Calculated properties

Ca3LaS4 [Cmmm] / GGA-PBEsol / formation enthalpy: -2.18 eV atom⁻¹
trigonal Nb3Ti2Se7Te3 [P3m1] / vdW-DF2 (remark: doubtful: it includes the strain energy of another functional's geometry) / formation enthalpy: -0.71 eV atom⁻¹
CePt [Cmcm] / rSCAN (remark: doubtful: it includes the strain energy of another functional's geometry) / formation enthalpy: -1.11 eV atom⁻¹ [experimental value: formation enthalpy -207.6 kJ/mol (298 K, high temperature calorimetry)]
MgCoO2 [P4/mmm] / r²SCAN (remark: not the ground state) / formation enthalpy: -2.03 eV atom⁻¹
C10H10AuN2S8 [P-1] / LDA (remark: doubtful: it includes the strain energy of another functional's geometry) / formation enthalpy: -0.04 eV atom⁻¹
rhombohedral NiCu6 [R-3] / HSE / formation enthalpy: 0.03 eV atom⁻¹
rhombohedral Ti3NbCo4 [R-3m] / PET-OMat-S (machine-learned potential) / formation enthalpy: -0.30 eV atom⁻¹
rhombohedral Pb3Hg2Se2Te3 [R3m] / GGA-PBEsol / formation enthalpy: -0.26 eV atom⁻¹
hexagonal MgSnB4 [P6/mmm] / GGA-PBEsol / formation enthalpy: 0.23 eV atom⁻¹
rhombohedral BaCa3Au6Cu2 [R3m] / HSE / formation enthalpy: -0.45 eV atom⁻¹
trigonal SrPb2Te3 [P-3m1] / HSE / formation enthalpy: -0.95 eV atom⁻¹
tetragonal CsKIn2Pb2 [P4mm] / PET-MAD-S 1.6 (machine-learned potential) / formation enthalpy: -0.35 eV atom⁻¹